{"compound": "pre-reactive complex for the protonolysis reaction HfCl4 + H2O2 → Hf(OOH)Cl3 + HCl in the gas phase", "system": "singlet", "method": "ωB97X-D3(BJ)", "H–Cl distance (bond formed in the reaction) [Å]": 2.30, "MBO(H–Cl) for the bond formed during the reaction": 0.07}
{"compound": "pre-reactive complex for HfCl4 + Si(OOH)(OSiH3)3 → Hf(OOSi(OSiH3)3)Cl3 + HCl (gas phase)", "system": "singlet; second reactant: a molecular model of a hydroperoxide; surface modeled: silica", "method": "ωB97X-D3(BJ)", "H–Cl distance (bond formed in the reaction) [Å]": 2.20, "MBO(H–Cl) for the bond formed during the reaction": 0.10}
{"compound": "post-reaction complex of the gas-phase protolysis TiCl4 + N2H4 → Ti(NH2NH)Cl3 + HCl", "system": "singlet", "method": "ωB97X-D3(BJ)", "H–Cl distance (bond formed in the reaction) [Å]": 1.30, "MBO(H–Cl) for the bond formed during the reaction": 0.93}
{"compound": "gas-phase TS for HfCl4 + Si(OH)(OSiH3)3 → Hf(OSi(OSiH3)3)Cl3 + HCl", "system": "singlet path; second reactant: a molecular model of a lone silanol; surface modeled: silica", "method": "ωB97X-D3(BJ)", "remark": "another of the model's groups binds in the highest saddle, which may lie too low", "forming H–Cl bond length [Å]": 1.41, "Mayer bond order of the developing hydrogen–chlorine bond": 0.69}
{"compound": "reactant complex of the gas-phase reaction HfCp2Cl2 + B(OH)(OSiH3)2 → Hf(OB(OSiH3)2)Cp2Cl + HCl", "system": "singlet; second reactant: a molecular model of boron's hydroxyl; surface modeled: silica", "method": "ωB97X-D3(BJ)", "H–Cl distance (bond formed in the reaction) [Å]": 2.30, "MBO(H–Cl) for the bond formed during the reaction": 0.08}
{"compound": "transition state for SiCl3(CH2CH2CH3) + Si(OH)(NH2)3 → Si(NH2)3(OSiCl2(CH2CH2CH3)) + HCl in the gas phase", "system": "singlet path; second reactant: a molecular model of a silanol on nitride; surface modeled: silicon nitride", "method": "ωB97X-D3(BJ)", "forming H–Cl bond length [Å]": 1.80, "Mayer bond order of the developing hydrogen–chlorine bond": 0.31}
{"compound": "transition state for SiCl3(CH2CH2CH3) + Si(OOH)(OSiH3)3 → Si(OSiH3)3(OOSiCl2(CH2CH2CH3)) + HCl in the gas phase", "system": "singlet path; second reactant: a molecular model of a hydroperoxide; surface modeled: silica", "method": "ωB97X-D3(BJ)", "forming H–Cl bond length [Å]": 1.77, "Mayer bond order of the developing hydrogen–chlorine bond": 0.31}
{"compound": "transition state for formation of SiHCl2SiHCl2 and HCl from SiHCl3 and SiH2Cl2 by homogeneous vapor-phase silylation", "system": "singlet path", "method": "ωB97X-D3(BJ)", "forming H–Cl bond length [Å]": 1.66, "Mayer bond order of the developing hydrogen–chlorine bond": 0.33}
{"compound": "gas-phase reaction MoCl5 + SiH(OSiH3)3 → Mo(Si(OSiH3)3)Cl4 + HCl", "system": "second reactant: a molecular model of a hydride; surface modeled: silica", "method": "ωB97X-D3(BJ)", "H-Cl distance (new bond, second product) [Å]": 1.28, "Mayer bond order of the new H-Cl bond in the second product": 0.99}
{"compound": "pre-reactive complex for the protonolysis reaction RhCl(PF3)2 + N2H4 → Rh(NH2NH)(PF3)2 + HCl in the gas phase", "system": "singlet", "method": "ωB97X-D3(BJ)", "H–Cl distance (bond formed in the reaction) [Å]": 2.60, "MBO(H–Cl) for the bond formed during the reaction": 0.04}